Computed values

At the r²SCAN level, Mn at the fcc Ir Σ5 (310)[001] symmetric tilt GB (one solute atom per 0.94 nm²) (remark: not checked against measurements) shows a free-surface segregation energy from a substitutional site in bulk Ir (negative if bound) (solute at its most stable site on either fracture surface) of -0.88 eV.